{"compound": "NiAl", "space_group": "Pm-3m", "system": "O migration by the interstitial mechanism", "method": "RPBE + harmonic transition-state theory on rescaled r2SCAN geometries and vibrations", "remark": "not checked against measurements; rough, as the barrier is comparable to kT; most of the impurity would be trapped at vacancies, so a measured diffusivity would be lower", "log10 of the diffusion coefficient in m²/s at 100 °C": -8.8, "log10 of the diffusion coefficient in m²/s at 400 °C": -8.5, "log10 of the diffusion coefficient in m²/s at 800 °C": -8.4, "diffusion activation energy Q (from the slope of the Arrhenius plot at 400 °C) [eV]": 0.05, "log₁₀ of the diffusivity prefactor in m²/s at 400 °C": -8.1}
{"compound": "Ru", "space_group": "P63/mmc", "system": "N migration by the interstitial mechanism, in the fastest direction, along [001]", "method": "r2SCAN+rVV10 + harmonic transition-state theory on rescaled r2SCAN geometries and vibrations", "remark": "the same calculation in r2SCAN missed its lab check on diffusivities", "log10 of the diffusion coefficient in m²/s at 100 °C": -20.7, "log10 of the diffusion coefficient in m²/s at 400 °C": -14.4, "log10 of the diffusion coefficient in m²/s at 800 °C": -11.5, "diffusion activation energy Q (from the slope of the Arrhenius plot at 400 °C) [eV]": 1.05, "log₁₀ of the diffusivity prefactor in m²/s at 400 °C": -6.5}
{"compound": "ZrSi2", "space_group": "Cmcm, No. 63", "system": "diffusion of interstitial hydrogen, ∥ [010], direction of lowest diffusivity, no quantum tunneling", "method": "RPBE + harmonic transition-state theory on rescaled r2SCAN geometries and vibrations", "remark": "not checked against measurements; most of the impurity would be trapped at vacancies, so a measured diffusivity would be lower", "log10 of the diffusion coefficient in m²/s at 100 °C": -13.4, "log10 of the diffusion coefficient in m²/s at 400 °C": -10.0, "log10 of the diffusion coefficient in m²/s at 800 °C": -8.4, "diffusion activation energy Q (from the slope of the Arrhenius plot at 400 °C) [eV]": 0.56, "log₁₀ of the diffusivity prefactor in m²/s at 400 °C": -5.8}
{"compound": "Mo", "space_group": "Im-3m, No. 229", "system": "diffusion of interstitial hydrogen, without tunneling correction", "method": "PBEsol + harmonic transition-state theory on rescaled r2SCAN geometries and vibrations", "remark": "the same calculation in r2SCAN missed its lab check on activation energies", "log10 of the diffusion coefficient in m²/s at 100 °C": -8.7, "log10 of the diffusion coefficient in m²/s at 400 °C": -7.8, "log10 of the diffusion coefficient in m²/s at 800 °C": -7.4, "diffusion activation energy Q (from the slope of the Arrhenius plot at 400 °C) [eV]": 0.15, "log₁₀ of the diffusivity prefactor in m²/s at 400 °C": -6.7}
{"compound": "CuAl2", "space_group": "I4/mcm", "system": "Cl migration by the interstitial mechanism, in the slowest direction, within the (001) plane", "method": "r2SCAN + harmonic transition-state theory", "remark": "not checked against measurements; most of the impurity would be trapped at vacancies, so a measured diffusivity would be lower", "log10 of the diffusion coefficient in m²/s at 100 °C": -33.6, "log10 of the diffusion coefficient in m²/s at 400 °C": -21.3, "log10 of the diffusion coefficient in m²/s at 800 °C": -15.6, "diffusion activation energy Q (from the slope of the Arrhenius plot at 400 °C) [eV]": 2.05, "log₁₀ of the diffusivity prefactor in m²/s at 400 °C": -6.0}
{"compound": "W", "space_group": "Im-3m, No. 229", "system": "diffusion of interstitial sulfur", "method": "RPBE + harmonic transition-state theory on rescaled r2SCAN geometries and vibrations", "remark": "not checked against measurements; the barrier differs much at the rougher settings that chose the path; most of the impurity would be trapped at vacancies, so a measured diffusivity would be lower", "log10 of the diffusion coefficient in m²/s at 100 °C": -9.6, "log10 of the diffusion coefficient in m²/s at 400 °C": -8.5, "log10 of the diffusion coefficient in m²/s at 800 °C": -8.0, "diffusion activation energy Q (from the slope of the Arrhenius plot at 400 °C) [eV]": 0.19, "log₁₀ of the diffusivity prefactor in m²/s at 400 °C": -7.1}
{"compound": "AuAl2", "space_group": "Fm-3m", "system": "Cl migration by the interstitial mechanism", "method": "r2SCAN + harmonic transition-state theory", "remark": "not checked against measurements; the barrier differs much at the rougher settings that chose the path; most of the impurity would be trapped at vacancies, so a measured diffusivity would be lower; reaching this path from the most stable site may cost more", "log10 of the diffusion coefficient in m²/s at 100 °C": -11.9, "log10 of the diffusion coefficient in m²/s at 400 °C": -10.0, "log10 of the diffusion coefficient in m²/s at 800 °C": -9.1, "diffusion activation energy Q (from the slope of the Arrhenius plot at 400 °C) [eV]": 0.32, "log₁₀ of the diffusivity prefactor in m²/s at 400 °C": -7.6}
{"compound": "Ni", "space_group": "Fm-3m, No. 225", "system": "diffusion of interstitial chlorine, ferromagnetic phase", "method": "RPBE + harmonic transition-state theory", "remark": "not checked against measurements; most of the impurity would be trapped at vacancies, so a measured diffusivity would be lower", "log10 of the diffusion coefficient in m²/s at 100 °C": -12.5, "log10 of the diffusion coefficient in m²/s at 400 °C": -9.8, "log10 of the diffusion coefficient in m²/s at 800 °C": -8.5, "diffusion activation energy Q (from the slope of the Arrhenius plot at 400 °C) [eV]": 0.46, "log₁₀ of the diffusivity prefactor in m²/s at 400 °C": -6.3}